Crystal	Space group	Case	Method	Result
AlCu	P21/m	-2% biaxial strain in the (010) plane	PBEsol	mean density of states in a window of roughly ±0.2 eV centred on E_F 0.203 states/eV per atom; mean in-plane stress (negative in compression) -4.702 GPa
η-Cu2In	#194	-	PBEsol	atomic volume 14.7 Å³/atom